Calculations on the initial uptake of HfCl4 after the inhibitor HCOOH (100 Pa; a layer with a one-molecule gap in each cell wherever it stays) on bare W(110) versus amorphous Si3N4 with 4.3 NH2 and 4.3 NH per nm² (precursor at 10 Pa) with transition-state theory on rev-vdW-DF2//r²SCAN+rVV10 (no better than guessing on published processes) (remark: this method missed its lab check on sticking probabilities; first steps on ideal surfaces, not a film's selectivity; one patch of a glass that a learned potential made; the limits are for a further step that takes 1 s or no time; the slab has a lower form; this approach missed its lab check on selectivity; uptake on Si3N4 is rough; uptake on W(110) is rough) yield a lower bound on the base-10 logarithm of the uptake rate on W(110) relative to Si3N4 at 150 °C of -12.2 and an upper limit of the log10 uptake-rate ratio W(110)/Si3N4 at 150 °C of 7.2.